{"compound": "Zr3N4", "space_group": "I-43d, #220", "method": "PBEsol", "average electron effective mass [mₑ]": 0.58}
{"compound": "MoW3Te8", "space_group": "Pm, #6", "system": "+2% biaxial strain in the (001) plane", "method": "PBEsol", "density of states N(E) averaged over approximately EF ± 0.4 eV [states/eV per atom]": 0.331}
{"compound": "GeSi2", "space_group": "I-4m2, #119", "system": "+1% uniaxial strain along [001]", "method": "PET-OMAD-S (machine-learned potential)", "energy difference ΔE with respect to the unstrained lattice [meV/atom]": 0.575, "longitudinal stress in uniaxial tension (+) or compression (−) [GPa]": 0.909}
{"compound": "Ti2SrBaO6", "space_group": "R3m, #160", "system": "-2% biaxial strain in the (0001) plane", "method": "PBEsol+U", "average electron effective mass [mₑ]": 0.67}
{"compound": "MoWSe4", "system": "sheet", "method": "GFN1-xTB (tight binding)", "theoretical band gap [eV]": 1.64}
{"compound": "AlGa2ScN4", "space_group": "P-42m, #111", "method": "SCAN", "average electron effective mass [mₑ]": 0.27}
{"compound": "AgMo", "space_group": "P-6m2, #187", "method": "LDA", "remark": "without LO-TO splitting", "highest phonon wavenumber at q = 0 (without LO–TO splitting) [1/cm]": 209}
{"compound": "BiSbSe3", "system": "sheet, -2% uniaxial strain along a shortest lattice vector", "method": "HSE06@PBE", "theoretical minimum direct band gap [eV]": 1.484}
{"compound": "Ir6MoNb", "space_group": "P-6m2, #187", "system": "at 2.5 GPa", "method": "r2SCAN", "theoretical band gap [eV]": 0.00}
{"compound": "Ti2LuS4I", "space_group": "P4/mmm, #123", "method": "PBEsol+SOC", "remark": "doubtful: it includes the strain energy of another functional's geometry", "ΔEf [eV per atom]": -1.32}
{"compound": "SnMo2TiSe8", "space_group": "C2/m, #12", "system": "-3% uniaxial strain along [001]", "method": "PBE", "density of states N(E) averaged over approximately EF ± 0.4 eV [states/eV per atom]": 0.502}
{"compound": "HfZrN", "space_group": "Cmmm", "method": "r²SCAN+SOC", "average volume per atom [Å³ per atom]": 15.7}
{"compound": "AgO4I", "space_group": "I-42m, #121", "method": "PBE+D3(BJ)", "lattice constant a [angstrom]": 5.210, "density [g/cm3]": 5.140, "experiment": "AgO4I (I41/a): density 5.57 g/cm³"}
{"compound": "SnSi2O6", "space_group": "C2", "method": "PBEsol+D3(BJ)", "remark": "doubtful: it includes the strain energy of another functional's geometry", "ΔEf [eV per atom]": -2.22}
{"compound": "BAs", "space_group": "P-6m2, #187", "method": "rev-vdW-DF2", "wavenumber of the lowest-lying optical phonon at the Brillouin zone centre (negative if imaginary) [1/cm]": 29.95}
{"compound": "LaAsO4", "space_group": "I41/amd, #141", "system": "at 12 GPa", "method": "PBE+D3(BJ)", "average volume per atom [Å³ per atom]": 14.0}